First-principles data

4H-silicon carbide [P6<sub>3</sub>mc], substitutional Al on the Si site neighboring substitutional Cl on the C site, 4H polytype, charge +1, spin 1/2, on the hexagonal site of C and the hexagonal site of Si, about Cs symmetry, nucleus: C with 4 Si at 1.86 to 1.90 Å, 4.37 Å from the atom with the most spin, mean of 2 alike by DD-PBE0 on HSE06 geometries -> isotropic ¹³C hyperfine coupling a 23.7 MHz, axial ¹³C hyperfine coupling b (A∥ = a + 2b) 1.05 MHz, net spin on the atom (in its Voronoi cell) 0.013 electrons
carbon [Fd-3m], Be on a lattice site neighboring Be on a lattice site, charge 0, spin 1, about C3v symmetry, nucleus: C with 3 C at 1.51 to 1.52 Å and 1 Be at 1.77 Å, with the most spin, mean of 3 alike by DD-PBE0 on HSE06 geometries -> isotropic ¹³C hyperfine coupling a 39.8 MHz, axial ¹³C hyperfine coupling b (A∥ = a + 2b) 16.7 MHz, net spin on the atom (in its Voronoi cell) 0.277 electrons